r2SCAN molecular dynamics gives the recoil ejection of Si from the surface of Si(100)-(2×1) in the aligned arrangement of NH2 and H, one of each per dimer, the NH2 all on the same side of the row (Si kicked along the outward surface normal with 13.48 eV, bonded by 4 Si-Si bonds, 3.49 Å beneath the topmost atom, 1.18 nm² supercell, T = 0 K, single trajectory) a restoring force on the silicon atom at t = 56.91 fs of 1.01 eV/Å, a restoring force on the silicon atom at t = 67.41 fs of 1.00 eV/Å, a restoring force on the silicon atom at t = 80.35 fs of 0.77 eV/Å, a restoring force on the silicon atom at t = 95.35 fs of 0.55 eV/Å and a restoring force on the silicon atom at t = 109.57 fs of 0.29 eV/Å.
r2SCAN molecular dynamics predicts that the recoil ejection of Si from the surface of α-cristobalite SiO2(101) with 4.9 × 10¹⁴ F atoms/cm² (individual trajectory of silicon recoiling perpendicularly outward from 2.44 Å below the slab's highest atom, initial kinetic energy 32.23 eV, 4 Si–O bonds to the surface, 0 K, 1.63 nm² cell) has a restoring force on the silicon atom at t = 3.71 fs of 13.35 eV/Å, a restoring force on the silicon atom at t = 7.8 fs of 4.57 eV/Å, a restoring force on the silicon atom at t = 11.4 fs of 6.51 eV/Å, a restoring force on the silicon atom at t = 16.03 fs of 7.77 eV/Å, a restoring force on the silicon atom at t = 21.25 fs of 6.54 eV/Å and a restoring force on the silicon atom at t = 27.21 fs of 6.21 eV/Å.